First-principles data

ωB97M-V//ωB97X-D3(BJ) predicts that HO₂⁻(g) → O₂⁻(g) + H(g) (parent molecule: hydroperoxyl radical) (remark: not checked against measurements) has a dissociation energy at 0 K of 2.57 eV.
DFT (LDA) gives gadolinium-doped wurtzite Al₀.₈₃Sc₀.₁₇N (8.33% of cation sites) (stress-free, one quasi-random Al36Sc8Gd4N48 cell) a longitudinal sound speed along c at open circuit of 8.41 km/s.
PBE0-D3(BJ)//ωB97X-D3(BJ) gives the gas-phase electron-impact dissociative ionization CuF + e⁻ → F⁺ + Cu + 2e⁻ (remark: not checked against measurements) a thermochemical threshold energy at 0 K of 21.37 eV.
DFT (PBEsol) predicts that a W vacancy (V_W) in W₅Si₃ [I4/mcm, #140] (remark: the same calculation in r2SCAN missed its lab check on diffusion in compounds) has an effective formation energy (stoichiometric crystal at 300 °C) of 0.58 eV.
ωB97M(2)//PBE0-D3(BJ) gives the gas-phase reaction SnH3(NMe2) → SnH3 + NMe2 (remark: not checked against measurements) a bond dissociation enthalpy at 298 K of 258.2 kJ/mol.
LAK on r2SCAN geometries gives an O atom (bonded to 2 In and 2 Zn; 3.42 Å from the defect) at an O vacancy holding one H (charge -1; as H on metal; the missing O was bonded to 1 In, 1 Ga and 2 Zn; nearest metals Zn at 1.9 Å, Ga at 1.9 Å, In at 2.2 Å, Zn at 2.3 Å and Zn at 3.4 Å) in amorphous In-Ga-Zn oxide (In:Ga:Zn = 5:1:6) (remark: such values missed their lab check; a learned potential made the glass; it may ionize in a larger cell; metals trap two of the electrons, and in HSE06 such forms are almost never as stable as charge +1) a quadrupole coupling C_Q of ¹⁷O of -2.55 MHz.
collision-limit rate theory on CCSD(T)//ωB97X-D3(BJ) predicts that the gas-phase ligand exchange ZrCl4 + BH3 → ZrHCl3 + BH2Cl (remark: not checked against measurements; no saddle was found, and the real rate may be far lower) has a log10 of an upper bound on the rate constant in cm³ molecule⁻¹ s⁻¹ (100 °C, high-pressure limit) of -22.5, a log10 of an upper bound on the rate constant in cm³ molecule⁻¹ s⁻¹ (200 °C, high-pressure limit) of -19.4, a log10 of an upper bound on the rate constant in cm³ molecule⁻¹ s⁻¹ (300 °C, high-pressure limit) of -17.3 and a log10 of an upper bound on the rate constant in cm³ molecule⁻¹ s⁻¹ (400 °C, high-pressure limit) of -15.9.
DD-r2SCAN gives F on C's site in C [Fd-3m] (net spin 0 μB at charge +1 and 1 μB at charge 0) (remark: such values missed their lab check) a relaxation energy (charge +1, from the geometry of charge 0) of 0.18 eV, a Huang Rhys factor (charge +1, from the geometry of charge 0) of 3.8, an effective phonon energy (charge +1, along the +1/0 configuration coordinate) of 47 meV, a relaxation energy (charge 0, from the geometry of charge +1) of 0.35 eV, a Huang Rhys factor (charge 0, from the geometry of charge +1) of 5.5 and an effective phonon energy (charge 0, along the +1/0 configuration coordinate) of 64 meV.
transition-state theory on optB88-vdW//r2SCAN+rVV10 predicts that the reaction [C4H12NSi]* + Ru(C6H6)(chd) → [C4H12NSi]Ru(C6H6)* + chd (Ru(C6H6)(chd) = (benzene)(1,3-cyclohexadiene)ruthenium) at a full inhibitor layer of bis(dimethylamino)dimethylsilane (bound by SiMe2(NMe2)2 + H* → SiC4H12N* + C2H7N; 2.1 per nm²) on OH-terminated amorphous SiO₂ (4.1 OH nm⁻²) (1.45 nm² cell, gas at 10 Pa) (remark: not checked against measurements; from a constrained structure, not a true saddle; one patch of a glass that a learned potential made; the separated products may be too high; the slab has a lower form; the true top may be higher; with estimated vibrations) has a log10 of the net rate per site in s⁻¹, ignoring competing reactions (150 °C) of -28.0, a log10 of the net rate per site in s⁻¹, ignoring competing reactions (250 °C) of -23.0 and a log10 of the net rate per site in s⁻¹, ignoring competing reactions (350 °C) of -19.5.
scalar-relativistic r2SCAN predicts that an isolated neutral Si–Mo atom pair (lowest electronic state found, classical scattering by the repulsive part of the potential, Mo striking Si at rest, by laboratory energy) (remark: not checked against measurements) has a nuclear stopping cross section (at 442 eV) of 582 eV Å², a nuclear stopping cross section (at 1325 eV) of 1050 eV Å², a nuclear stopping cross section (at 4416 eV) of 1700 eV Å² and a nuclear stopping cross section (at 13249 eV) of 2440 eV Å².
LAK with a full core hole on r2SCAN geometries predicts that an O atom (of a hydroxyl; neighbours Ga at 1.85 Å (which has 4 O), In at 2.11 Å (6 O); H at 1.003 Å; 1.0 Å from the defect) at interstitial H (charge +1; as a hydroxyl; nearest metals Ga at 2.5 Å, Ga at 2.5 Å, In at 2.6 Å, Ga at 2.9 Å and Ga at 3.3 Å) in a-In–Ga–Zn–O with cation ratio In:Ga:Zn = 1:2:1 (1 eV broadening, energy scale calibrated to ZnO's measured peak) (remark: not checked against measurements; a learned potential made the glass) has a peak cross-section of the O K-edge absorption (1st of 3 peaks) of 0.69 Mb, a peak cross-section of the O K-edge absorption (2nd of 3 peaks) of 1.84 Mb and a peak cross-section of the O K-edge absorption (3rd of 3 peaks) of 0.48 Mb.
r2SCAN+rVV10 gives the reaction Si-O + NH3 → Si-NH2 + H-O of one molecule with one Si-O bond in Si₂₇C₁₈O₄₅H₅₄ model of organosilicate glass (SiCOH) with a methyl-to-silicon ratio of 2:3 (at one 1.63 Å bond picked for a low product, with the attacked Si bonded to 3 O and 1 C, and the leaving O to 2 Si at an angle of 138° to the bond, at the transition state) (remark: the glass is a bond-switching model) a distance from the attacked Si to the leaving O of 2.38 Å, a distance from the attacked Si to the molecule's N of 1.86 Å, a distance from the molecule's N to the transferred H of 1.06 Å and a distance from the leaving O to the transferred H of 1.57 Å.
RPBE//rev-vdW-DF2 gives the reaction Ru(EtCp)2* → Ru(cyclo[C(CHCH3)CHCHCHCH])(EtCp)* + H* on Ru(0001) precovered with 5.0 O per nm² (1.59 nm² cell) (remark: the barrier may be too high, as the path starts above the reactants' lowest state; the reactant is unbound in this method, so this means little) an activation barrier from the adsorbed reactant of 0.89 eV.
r2SCAN-D4//ωB97X-D3(BJ) predicts that the gas-phase dissociative ionization e⁻ + InBr3(SMe2) → InBr2(SMe2) + Br⁺ + 2 e⁻ (remark: not checked against measurements) has a thermochemical threshold energy at 0 K of 15.19 eV.
r2SCAN+rVV10 predicts that a free-standing brookite TiO₂ nanosheet with (100) faces and 6 cation layers (indexed on a 9.2 × 5.4 × 5.1 Å cell, in-plane lattice relaxed, with areas as cut, bare) (remark: not checked against measurements) has a spacing between cation layers 1 and 2 (counted from the surface, mean of both faces) of 2.228 Å, a spacing between cation layers 2 and 3 (counted from the surface, mean of both faces) of 2.187 Å and a spacing between cation layers 3 and 4 (counted from the surface, mean of both faces) of 2.293 Å.
DFT (PBEsol) gives an anatase cell of 16 TiO₂ units in which gadolinium replaces 2 of the titanium atoms and 1 oxygen atom is missing (lowest arrangement found, stress-free, space group P1, the ideal anatase cell's axes a ≤ b) (remark: not checked against measurements; the anatase cell is probably only metastable; the cell is polar, so this may be a frozen ferroelectric's response; includes local shifts around the defects) an ionic polarization from formal charges of 6.4 μC/cm².